DFT results

Calculations on the Mg_Ge defect in alpha-quartz GeO2 (P3_121) (lowest-energy configuration for each charge state) with DD-r²SCAN (remark: a doubtful state; not checked against measurements) yield a charge-state transition level (0/−) referenced to the VBM of 3.34 eV, a d(E_T − E_V)/dp, 0/-1 level of 101 meV/GPa and a pressure coefficient of the energy separation from the (0/-1) level up to the CBM of -53 meV/GPa.

Calculations on an extra rhodium atom in CH2-bridged organosilicate glass (SiCOH) with a CH2 bridge fraction of 0.25 (averaged over the lowest-energy site in each cell) with r²SCAN+rVV10 on r²SCAN geometries (remark: not checked against measurements; the glass is a bond-switching model) yield a charge-state transition level (+/0) referenced to the VBM of 2.01 eV and a charge-state transition level (0/−) referenced to the VBM of 3.37 eV.

With r2SCAN, we obtain for Hg on Ga's site in zinc-blende GaP (F-43m) (in its lowest form at each charge) (remark: not checked against measurements) a charge-state transition level (0/−) referenced to the VBM of 0.06 eV, a d(E_T − E_V)/dp, 0/-1 level of -1 meV/GPa and a pressure coefficient of the energy separation from the (0/-1) level up to the CBM of -18 meV/GPa.

With HSE06, we obtain for Ca on Al's site next to Mg on Al's site in α-Al2O3 (R-3c) (in its lowest form at each charge) (remark: not checked against measurements) a charge-state transition level (0/−) referenced to the VBM of 1.27 eV, a d(E_T − E_V)/dp, 0/-1 level of -10 meV/GPa and a pressure coefficient of the energy separation from the (0/-1) level up to the CBM of 62 meV/GPa.

With HSE06, we obtain for F on O's site next to La on Hf's site in monoclinic HfO2 (P21/c) (in its lowest form at each charge) (remark: its two charges lie on unlike sites or axes; not checked against measurements) a charge-state transition level (0/2−) referenced to the VBM of 5.59 eV, a d(E_T − E_V)/dp, 0/-2 level of -1 meV/GPa and a pressure coefficient of the energy separation from the (0/-2) level up to the CBM of 1 meV/GPa.

Calculations on an extra Ta atom in amorphous Al2O3 (mean over cells' lowest sites) with r²SCAN+rVV10 on r²SCAN geometries (remark: not checked against measurements; a learned potential made the glass) yield a charge-state transition level (4+/3+) referenced to the VBM of 1.93 eV, a charge-state transition level (3+/2+) referenced to the VBM of 2.63 eV, a charge-state transition level (2+/+) referenced to the VBM of 3.37 eV and a charge-state transition level (+/0) referenced to the VBM of 3.63 eV.

Calculations on the Se_O defect in tetragonal PbTiO3 (P4mm) (substitutional site 1b, coordination number 1 with Ti ligands, mean bond length at the site 1.76 Å) with DD-RSH-CAM yield a charge-state transition level (+/0) referenced to the VBM of 1.04 eV and a charge-state transition level (+/0) under the CBM of 2.82 eV.

With r²SCAN+rVV10 with HSE06 band edges, we obtain for the Co_Hf defect in 1T-HfS2 (remark: less sure for a partly filled d or f shell; a lower state may be missing; this method missed its lab check) a charge-state transition level (−/2−) referenced to the VBM of 1.33 eV and a charge-state transition level (−/2−) under the CBM of 0.52 eV.

Calculations on the Ti_Si–P_C pair in 4H-SiC (on the quasi-cubic site of C and the quasi-cubic site of Si, net spin 0 μB at charge +1 and 1 μB at charge 0) with r2SCAN (remark: this method missed its lab check) yield a charge-state transition level (+/0) referenced to the VBM of 2.04 eV and a charge-state transition level (+/0) under the CBM of 0.57 eV.

With DD-r²SCAN, we obtain for the Ge_La–Ge_La pair in A-type La2O3 (lowest-energy configuration for each charge state) (remark: the pair may not be bound; not checked against measurements) a charge-state transition level (2+/0) referenced to the VBM of 3.41 eV, a d(E_T − E_V)/dp, +2/0 level of -6 meV/GPa and a pressure coefficient of the energy separation from the (+2/0) level up to the CBM of 9 meV/GPa.

With PBEsol on r²SCAN geometries, we obtain for an Pt atom dissolved interstitially in amorphous Si2N2O (averaged over the lowest-energy site in each cell) (remark: not checked against measurements; a learned potential made the glass; the guest binds to a flaw of the glass in some cells) a charge-state transition level (+/0) referenced to the VBM of 0.00 eV and a charge-state transition level (0/−) referenced to the VBM of 2.65 eV.

With DD-RSH-CAM, we obtain for the As_O defect in YAG (Y3Al5O12) (Ia-3d) (remark: an unsure finite-size correction; the carriers may be the host's own; a charge may not be stable; the host's gap may be too wide; this method missed its lab check) a charge-state transition level (7+/5+) referenced to the VBM of 1.61 eV and a charge-state transition level (7+/5+) under the CBM of 6.47 eV.

With dielectric-dependent range-separated hybrid r²SCAN, we obtain for free-standing 2H-MoSe2 monolayer with an adsorbed Zr atom (remark: the same atoms are lower as another defect; such values missed their lab check) a charge-state transition level (+/0) referenced to the VBM of 1.40 eV, a charge-state transition level (+/0) under the CBM of 1.04 eV, a (+1/0) charge transition level relative to the vacuum level of -4.59 eV, a charge-state transition level (0/−) referenced to the VBM of 2.22 eV, a charge-state transition level (0/−) under the CBM of 0.21 eV and a (0/-1) charge transition level relative to the vacuum level of -3.76 eV.

With DD-r²SCAN, we obtain for the V_Ge–In_Ge pair in Ge-I (spin magnetic moments of 1 and 0 μB in charge states -2 and -3, respectively) (remark: it has rearranged away from the named sites; depends on the cell's size) a charge-state transition level (2−/3−) referenced to the VBM of 0.57 eV and a charge-state transition level (2−/3−) under the CBM of 0.14 eV.

With r²SCAN+rVV10 with HSE06 band edges, we obtain for Ta on Zn's site in MgZnSe2 (P-4m2) (an ordered alloy) (remark: spin-orbit coupling matters here, and is left out; less sure for a partly filled d or f shell; an unsure finite-size correction; the host's gap may be too narrow) a charge-state transition level (3+/2+) referenced to the VBM of 0.59 eV and a charge-state transition level (3+/2+) under the CBM of 2.35 eV.

Calculations on the Na_Mg–N_O pair in periclase (MgO) (lowest-energy configuration for each charge state) with DD-r²SCAN (remark: not checked against measurements) yield a charge-state transition level (0/−) referenced to the VBM of 2.70 eV, a d(E_T − E_V)/dp, 0/-1 level of 1 meV/GPa and a pressure coefficient of the energy separation from the (0/-1) level up to the CBM of 63 meV/GPa.